{"formula": "amorphous Sb10Se90", "xc": "r2SCAN+rVV10", "remark": "a learned potential made the glass", "mean Born charge of Sb [e]": 2.68, "mean Born charge of Se [e]": -0.30}
{"formula": "amorphous B40H31N29 at 2.009 g/cm³", "xc": "r2SCAN+rVV10", "remark": "a learned potential made the glass", "mean Born charge of B [e]": 1.39, "mean Born charge of H [e]": -0.04, "mean Born charge of N [e]": -1.89}
{"formula": "amorphous As40Se40Te20", "xc": "r2SCAN+rVV10", "remark": "a learned potential made the glass", "mean Born charge of As [e]": 1.49, "mean Born charge of Se [e]": -1.25, "mean Born charge of Te [e]": -0.47}
{"formula": "amorphous Hf39Zr36La25 oxynitride with 40% N", "xc": "r2SCAN+rVV10", "remark": "a learned potential made the glass", "mean Born charge of Hf [e]": 4.72, "mean Born charge of La [e]": 4.34, "mean Born charge of N [e]": -3.33, "mean Born charge of O [e]": -2.74, "mean Born charge of Zr [e]": 4.82}
{"formula": "amorphous Ta0.5Ti0.42Nb0.08O2.29", "xc": "r2SCAN+rVV10", "remark": "a learned potential made the glass", "mean Born charge of Nb [e]": 6.31, "mean Born charge of O [e]": -2.58, "mean Born charge of Ta [e]": 6.52, "mean Born charge of Ti [e]": 5.10}
{"formula": "amorphous Zn0.66Al0.34O1.17", "xc": "r2SCAN+rVV10", "remark": "a learned potential made the glass", "mean Born charge of Al [e]": 2.68, "mean Born charge of O [e]": -1.93, "mean Born charge of Zn [e]": 2.04}
{"formula": "amorphous hafnium zirconium yttrium oxynitride (Zr/(Hf+Zr+Y) = 0.17, Y/(Hf+Zr+Y) = 0.07, N/(N+O) = 0.47)", "xc": "r2SCAN+rVV10", "remark": "a learned potential made the glass", "mean Born charge of Hf [e]": 4.78, "mean Born charge of N [e]": -3.31, "mean Born charge of O [e]": -2.72, "mean Born charge of Y [e]": 4.14, "mean Born charge of Zr [e]": 5.01}
{"formula": "amorphous La84Al16 oxide", "xc": "r2SCAN+rVV10", "remark": "a learned potential made the glass", "mean Born charge of Al [e]": 2.57, "mean Born charge of La [e]": 4.01, "mean Born charge of O [e]": -2.52}
{"formula": "amorphous Ti0.46Nb0.32Ta0.22O2.27", "xc": "r2SCAN+rVV10", "remark": "a learned potential made the glass", "mean Born charge of Nb [e]": 6.40, "mean Born charge of O [e]": -2.61, "mean Born charge of Ta [e]": 6.74, "mean Born charge of Ti [e]": 5.26}
{"formula": "amorphous In0.57Zn0.22Sn0.13Ga0.08O1.46", "xc": "r2SCAN+rVV10", "remark": "a learned potential made the glass", "mean Born charge of Ga [e]": 3.00, "mean Born charge of In [e]": 3.25, "mean Born charge of O [e]": -2.11, "mean Born charge of Sn [e]": 3.95, "mean Born charge of Zn [e]": 2.16}
{"formula": "amorphous Al0.61La0.25Ti0.14O1.57", "xc": "r2SCAN+rVV10", "remark": "a learned potential made the glass", "mean Born charge of Al [e]": 2.82, "mean Born charge of La [e]": 4.07, "mean Born charge of O [e]": -2.11, "mean Born charge of Ti [e]": 4.12}
{"formula": "amorphous Sn0.71In0.2Ga0.09Ox", "xc": "r2SCAN+rVV10", "remark": "a learned potential made the glass", "mean Born charge of Ga [e]": 3.13, "mean Born charge of In [e]": 3.40, "mean Born charge of O [e]": -2.09, "mean Born charge of Sn [e]": 4.12}
{"formula": "amorphous Sn50In18Si18Ga14 oxide", "xc": "r2SCAN+rVV10", "remark": "a learned potential made the glass", "mean Born charge of Ga [e]": 3.03, "mean Born charge of In [e]": 3.42, "mean Born charge of O [e]": -1.99, "mean Born charge of Si [e]": 3.37, "mean Born charge of Sn [e]": 4.01}
{"formula": "amorphous hafnium yttrium oxynitride (Y/(Hf+Y) = 0.22, N/(N+O) = 0.33)", "xc": "r2SCAN+rVV10", "remark": "a learned potential made the glass", "mean Born charge of Hf [e]": 4.76, "mean Born charge of N [e]": -3.23, "mean Born charge of O [e]": -2.63, "mean Born charge of Y [e]": 3.93}
{"formula": "amorphous aluminum lanthanum oxynitride (La/(Al+La) = 0.05, N/(N+O) = 0.5)", "xc": "r2SCAN+rVV10", "remark": "a learned potential made the glass", "mean Born charge of Al [e]": 2.65, "mean Born charge of La [e]": 4.00, "mean Born charge of N [e]": -2.41, "mean Born charge of O [e]": -2.11}
{"formula": "amorphous In0.55Zn0.26W0.19O1.66", "xc": "r2SCAN+rVV10", "remark": "a learned potential made the glass", "mean Born charge of In [e]": 3.36, "mean Born charge of O [e]": -2.09, "mean Born charge of W [e]": 5.62, "mean Born charge of Zn [e]": 2.23}